Computed values

Within r²SCAN on HSE06 geometries, an Al-on-Si substitution neighboring C on the Si site in 4H-silicon carbide (No. 186) (4H polytype, charge 0, spin 1/2, on the quasi-cubic site of Si and the quasi-cubic site of Si, about C1 symmetry, nucleus: C with 4 C at 1.59 to 1.68 Å, part of the defect, 1.59 Å from the atom with the most spin) (remark: in a test radical the isotropic part was over 25% off the all-electron value) is found to have an isotropic ¹³C hyperfine coupling constant of -14.5 MHz and an anisotropic ¹³C HFC A$_{aniso}$ (A∥ = A$_{iso}$ + 2A_aniso) of 1.07 MHz.